First-principles data

We ran PBE on Al2In2O8Si (space group C2/m, #12) and found that its E_f is -2.21 eV per atom.

We ran r2SCAN on face-centered cubic ruthenium and found that its density of states within about 0.4 eV of the Fermi energy is 1.000 states/eV per atom.

We ran PET-OMat-S (machine-learned potential) on AlCTa2 (space group R-3m, #166) and found that its E_f is -0.46 eV per atom.

When the (100) surface of FeB-type hafnium monosilicide (13.7-Å-thick slab) is calculated with PBEsol, the density of states within about 0.2 eV of the Fermi energy is 0.491 states/eV per atom.

We ran PBE on the (001) surface of Al4GeO8 (space group C2/m) (22.8 Å film) and found that its average nearest-neighbor distance is 1.805 Å, its slab thickness between the outermost nuclei is 22.06 Å and its separation of the closest pair of atoms is 1.725 Å.

When antimony substituting for silicon (site 2 of 5) in GeSi5 (space group C2/m, #12) (1 out of 30) is calculated with PBEsol, the lattice parameter a is 14.37 Å, the unit cell dimension b is 3.882 Å, the c-axis lattice parameter is 9.247 Å, the mean distance between the dopant and its 4 nearest neighbours is 2.582 Å and the relative change in volume per atom is 1.433 %.

When the (110) surface of indium antimonide (9.2-Å-thick slab) is calculated with PBEsol, the theoretical lowest direct bandgap is 0.797 eV. In the lab, bulk InSb (zincblende, F-43m) shows a band gap of 0.18 eV (298 K).

When arsenic substituting for sulfur in Cu2H2OS (space group Pm, #6) ((001) biaxial strain ε∥ = +0.8% (ordered-cell indexing), 1 of 4 sublattice sites) is calculated with PBE, the substitution energy E_sub is 0.80 eV.